Simulation summary

compound & symmetry & case & method & result \\
\hline
Ba2CdGa7 & P-4m2 & - & r²SCAN & intrinsic London penetration depth from r²SCAN, with any correction for spin-orbit coupling 59 nm; ξ_0 (clean limit, r2SCAN + any SOC correction) 5587 nm; λ × mean-squared phonon energy from r2SCAN (SOC correction included, if any) 79 meV²; ω_log 12.1 meV \\
Ta2MnB2 & P4/mbm & - & r²SCAN & atomic volume 11.2 Å³ per atom \\
Ba2V3O9 & P21 & - & r²SCAN & calculated VBM–CBM gap 1.17 eV \\
Mg6Pd & Cmcm & (130) surface & r²SCAN & E_vac − E_F 3.79 eV \\